Calculated properties

r²SCAN run on hydrogen interstitial (H_i) in a-In-Ga-Zn-O with In:Ga:Zn = 4:1:1, 174-atom sample no. 1, Fermi level at the conduction band minimum, against ½H2 (remark: a learned potential made the glass; the activation energy is too high, to judge by measurements) finished: E_f + Em (lowest formation energy, long-range migration barrier), q = +1 = -0.20 eV
HSE06 run on H_i in a-Ga2O3, 180-atom sample no. 6, Fermi level at the conduction band minimum, against ½H2 (remark: a learned potential made the glass; the activation energy is too high, to judge by measurements) finished: E_f + Em (lowest formation energy, long-range migration barrier), q = +1 = 1.13 eV
HSE06 (relaxed in HSE06) run on V_O defect in amorphous In-Ga oxide, In/Ga = 1/2, 180-atom sample no. 6, Fermi level at the conduction band minimum, against ½O2 (remark: a learned potential made the glass; not checked against measurements; corrected for the glass's own relaxation) finished: E_f + Em (lowest formation energy, long-range migration barrier), q = +2 = 4.22 eV
HSE06 run on H at an interstitial site in low-density amorphous InGaZnO4, ρ = 5.24 g cm⁻³, 168-atom sample no. 4, Fermi level at the conduction band minimum, against ½H2 (remark: a learned potential made the glass; the activation energy is too high, to judge by measurements) finished: E_f + Em (lowest formation energy, long-range migration barrier), q = +1 = 0.37 eV